Simulation summary

Q: What does HSE06 give for SrZnSi (space group P63/mmc)?
A: The lowest zone-center optical phonon frequency (negative if imaginary) is 90.15 cm⁻¹.

Q: What does PBEsol give for YSc2In3TeS5 (space group Cm)?
A: The average volume per atom is 24.7 Å³ per atom.

Task: estimate the PBEsol result for SrMgAg2In2 (space group P-3m1).
Answer: DOS within ~0.2 eV of EF 0.428 states/eV per atom, ħω_p (directional average) 5.198 eV, intraband plasma energy for polarisation parallel to the basal plane 5.895 eV, ħω_p,c 3.397 eV, direction-averaged ρλ 14.90 10⁻¹⁶ Ω m² and ab-plane ρ × λ 12.14 10⁻¹⁶ Ω m²

Task: estimate the HSE06 result for ScNi5 (space group F-43m) (ε_biax = +1.6% in the (111) plane, all other strains zero).
Answer: DOS within ~0.2 eV of EF 0.752 states/eV per atom, strain energy 7.305 meV per atom and mean in-plane stress σ∥ (positive = tensile) 5.795 GPa